Calculated properties

rev-vdW-DF2 gives solid Fe(C8H18N3)2(tmeda) (C8H18N3 has SMILES CC(C)(C)N=N[N-]C(C)(C)C) (C2/c molecular crystal with 2 formula units in the primitive unit cell) an average length of the Fe–N bonds of 2.246 angstrom, a shortest intermolecular hydrogen–hydrogen contact distance of 2.09 angstrom, an intermolecular d_min(C···H) of 2.89 angstrom and a shortest intermolecular carbon–carbon contact distance of 3.57 angstrom.